First-principles data

* Y₂SeS (space group R3m): PBEsol (remark: doubtful) ⟨v_F⟩ 3.517 10⁵ m/s
* MoPt2-type VPt₂ (space group Immm), under biaxial strain of -0.75% in the (010) plane: HSE06 (remark: without LO-TO splitting) highest phonon wavenumber at q = 0 (without LO–TO splitting) 242 cm-1
* CoCu₂In₂ (space group P3m1), external pressure of 16 GPa: r²SCAN (remark: without LO-TO splitting) highest phonon wavenumber at q = 0 (without LO–TO splitting) 259 cm-1
* HfGe2 (space group Cmcm), +2% uniaxial strain along [001]: MACE-MPA-0 (machine-learned potential) lowest zone-center optical phonon frequency (negative if imaginary) 79.03 cm-1
* YPd (space group Cmcm): HSE06 DOS within ~0.2 eV of E_F 0.535 states/eV per atom, ⟨v_F⟩ 5.539 10⁵ m/s
* CsPSSe₂ (space group Immm): PET-OMAD-S (machine-learned potential) lowest zone-center optical phonon frequency (negative if imaginary) 11.47 cm-1
* TaHfVN₃ (space group P6̄): HSE06 (remark: doubtful: it includes the strain energy of another functional's geometry) formation energy per atom -1.2 eV per atom
* NbNiIrPt (space group Pmmm): PBEsol+SOC DOS within ~0.2 eV of E_F 0.393 states/eV per atom